Calculations on NbWMoSi6 (space group Fmm2) with PET-OMat-S (machine-learned potential) yield an average volume per atom of 14.0 Å³/atom.